Simulation summary

## triclinic Sn5GeSi6N16 (P1)
HSE06 hybrid DFT results
excess enthalpy over a mechanical mixture of Cc Ge3Si3N8 and Cc Sn3Si3N8: -11.39 meV atom⁻¹